Crystal & Case & Functional & Remark & Result \\
\hline
bare rutile TiO2(110) & ordered monolayer of the thiol C6HF5S (R-SH → RS* + H*, R = pentafluorophenyl, H* on a surface anion), 2.09 molecules per nm², 2 per cell & rev-vdW-DF2 & not checked against measurements; sensitive to the slab's thickness & grafting energy per molecule from the vapour onto the ungrafted surface (favourable when negative) -1.29 eV; reaction energy per unit area relative to the uncoated surface and gas-phase molecules (negative = favorable) -2.7 eV/nm² \\
adsorbate-free Pt(111) surface & ordered monolayer of C6H6O (R-OH → RO* + ½ H2, R = phenyl), 4.28 molecules per nm², 2 per cell & r²SCAN+rVV10 on rev-vdW-DF2 geometries & not checked against measurements & grafting energy per molecule from the vapour onto the ungrafted surface (favourable when negative) -0.23 eV; work function of the unfunctionalized surface 5.84 eV \\
bare tetragonal SrTiO3(001), SrO-ended & ordered monolayer of the phosphonic acid C6H7O3P (R-PO(OH)2 → RPO3H* + H*, R = phenyl, H* on a surface anion), 3.3 molecules per nm², 1 per cell & BEEF-vdW on rev-vdW-DF2 geometries & not checked against measurements; protons moved, so the layer isn't quite the equation's product & grafting energy per molecule from the vapour onto the ungrafted surface (favourable when negative) -2.75 eV \\
bare (10-10) surface of GaN & ordered monolayer of the alcohol C4H10O (R-OH → RO* + H*, R = butyl, H* on a surface anion), 2.43 molecules per nm², 2 per cell & optB88-vdW on rev-vdW-DF2 geometries & not checked against measurements & grafting energy per molecule from the vapour onto the ungrafted surface (favourable when negative) -2.87 eV \\
bare hexagonal La$_2$O$_3$(0001) & ordered monolayer of the carboxylic acid C19H38O2 (R-COOH → RCOO* + H*, R = octadecyl, H* on a surface anion), 3.74 molecules per nm², 2 per cell & r²SCAN+rVV10 on rev-vdW-DF2 geometries & not checked against measurements; includes a rearrangement of the surface & grafting energy per molecule from the vapour onto the ungrafted surface (favourable when negative) -3.68 eV \\
adsorbate-free Rh(111) surface & ordered monolayer of the phosphonic acid C6H6F9O3P (R-PO(OH)2 → RPO3H* + ½ H2, R = 1H,1H,2H,2H-perfluorohexyl), 2.68 molecules per nm², 1 per cell & r²SCAN+rVV10 on rev-vdW-DF2 geometries & not checked against measurements & grafting energy per molecule from the vapour onto the ungrafted surface (favourable when negative) -2.05 eV; work function of the unfunctionalized surface 5.24 eV \\
4H-SiC(0001), with one OH on each top Si atom & ordered monolayer of the aminosilane C14H16F17NSi (O-H* + R-SiMe2(NMe2) → O-SiMe2R* + HNMe2, R = 1H,1H,2H,2H-perfluorodecyl), 3.05 molecules per nm², 1 per cell & rev-vdW-DF2 & not checked against measurements; on the hexagonally stacked one of this polytype's two terraces; the reference surface relaxed to a lower form & grafting energy per molecule from the vapour onto the ungrafted surface (favourable when negative) -0.76 eV; reaction energy per unit area relative to the uncoated surface and gas-phase molecules (negative = favorable) -2.3 eV/nm² \\
bare Pd(111) & ordered monolayer of the thiol C12H26S (R-SH → RS* + ½ H2, R = dodecyl), 3.81 molecules per nm², 1 per cell & optB88-vdW on rev-vdW-DF2 geometries & not checked against measurements; r2SCAN+rVV10's magnetism here may be an artefact & grafting energy per molecule from the vapour onto the ungrafted surface (favourable when negative) -2.95 eV \\
bare rutile SnO2(110) & ordered monolayer of the phosphonic acid C11H25O4P (R-PO(OH)2 → RPO3H* + H*, R = 11-hydroxyundecyl, H* on a surface anion), 4.66 molecules per nm², 2 per cell & BEEF-vdW on rev-vdW-DF2 geometries & not checked against measurements; sensitive to the slab's thickness; not every molecule is bonded to the surface; a proton has passed between the heads, so the equation gives their average form & grafting energy per molecule from the vapour onto the ungrafted surface (favourable when negative) -2.83 eV \\
adsorbate-free Al(111) surface & ordered monolayer of the sulfonic acid C12H26O3S (R-SO3H → RSO3* + ½ H2, R = dodecyl), 4.15 molecules per nm², 2 per cell & r²SCAN+rVV10 on rev-vdW-DF2 geometries & not checked against measurements; a thicker slab binds a little more weakly & grafting energy per molecule from the vapour onto the ungrafted surface (favourable when negative) -3.06 eV \\
bare (110) surface of NiAl & ordered monolayer of the amine C6H7N (R-NH2 → RNH2*, R = phenyl), 4.33 molecules per nm², 2 per cell & BEEF-vdW on rev-vdW-DF2 geometries & not checked against measurements & grafting energy per molecule from the vapour onto the ungrafted surface (favourable when negative) -0.56 eV; work function of the unfunctionalized surface 4.89 eV \\
adsorbate-free wurtzite-structure ZnO(10-10) & ordered monolayer of the thiol C11H24OS (R-SH → RS* + H*, R = 11-hydroxyundecyl, H* on a surface anion), 2.98 molecules per nm², 1 per cell & rev-vdW-DF2 & not checked against measurements & grafting energy per molecule from the vapour onto the ungrafted surface (favourable when negative) -2.79 eV; reaction energy per unit area relative to the uncoated surface and gas-phase molecules (negative = favorable) -8.3 eV/nm² \\